r2SCAN+rVV10 gives SrWO4(11-1) in P2_1/c a surface energy of 0.7 J/m².
r2SCAN meta-GGA gives the (100) surface of Cu9Al27As18TeSe17 in Pmm2 (remark: may be polar) a surface energy of 0.7 J/m².